(Al, F) co-doped rutile TiO2 with 1 Al replacing Ti and 1 F replacing O in 8 formula units, lowest-energy arrangement identified, coherent (110) epitaxial film on IrO2, Cm, a ≤ b in the ideal rutile setting, single-domain constant-strain response at 0 K | r2SCAN+rVV10 with PBEsol's Born charges and ε∞ (remark: this method missed its lab check; the cell is polar, so this may be a frozen ferroelectric's response; undoped rutile TiO2 comes out much too soft) | through-thickness large-signal dielectric constant κ for a ±1 MV/cm field swing: 91.6 | through-thickness polarization induced by a 1 MV/cm field (polarity with the weaker response): 7.76 μC cm⁻² | out-of-plane energy storage density at 1 MV/cm (stiffer polarity): 3.76 J/cm³
AlN, P_Al, charge +1, spin 1/2, about Cs symmetry, nucleus: N with 1 P at 1.75 Å and 3 Al at 1.93 to 1.96 Å, 1.75 Å from the atom with the most spin | r2SCAN on HSE06 geometries (remark: this charge is never the stable one; in a test radical the isotropic part was over 25% off the all-electron value) | ¹⁴N isotropic hyperfine coupling constant: 52.0 MHz | ¹⁴N anisotropic hyperfine constant b (A∥ = a + 2b): 3.25 MHz
a-In–Ga–Zn–O with cation ratio In:Ga:Zn = 5:1:3, O atom (bonded to 2 In and 2 Zn at 2.05 to 2.19 Å), pristine structure from quench run 1 | HSE06 on r2SCAN geometries (remark: such values missed their lab check; a learned potential made the glass; the sign means little, as η is near 1) | ¹⁷O quadrupolar coupling constant C_Q: 2.60 MHz
CO2 adsorbed on Ru(0001) precovered with 1 ML H in fcc hollows, molecular adsorption, coverage 0.99 nm⁻² | r2SCAN+rVV10 (remark: not checked against measurements) | adsorption energy, defined as E(adsorbate/surface) − E(surface) − E(free adsorbate): -0.20 eV
gas-phase reaction LiCl → Li + Cl | ωB97M(2)//PBE0-D3(BJ) (remark: not checked against measurements) | bond dissociation enthalpy, ΔH_298: 458.1 kJ/mol
α-Al2O3 (R-3c), interstitial H next to interstitial H, charge -1, spin 1/2, about C1 symmetry, nucleus: H with 2 Al at 1.65 Å, part of the defect, 5.11 Å from the atom with the most spin | HSE06 hybrid DFT (remark: this charge is never the stable one) | ¹H HFC Axx (principal value of smallest magnitude): -0.36 MHz | intermediate-magnitude principal value of the ¹H hyperfine tensor: -0.52 MHz | ¹H A-tensor principal component of greatest magnitude: 1.25 MHz
gas-phase insertion pathway from SiH4 + SiH2 to Si2H6 | r2SCAN-D4//ωB97X-D3(BJ) | molar reaction enthalpy ΔrH at T = 298 K: -250.8 kJ/mol
formation of cyclo[CH2CH2CH2CH2CH]* and H* from cyclo[CH2CH2CH2CH2CH2]* on the Rh(211) facet | harmonic transition-state theory on RPBE//rev-vdW-DF2 (remark: the reactant is unbound in this method, so this means little) | log10(k1/s⁻¹), forward step, T = 200 °C: 6.9 | log10(k1/s⁻¹), forward step, T = 300 °C: 7.8 | log10(k1/s⁻¹), forward step, T = 400 °C: 8.5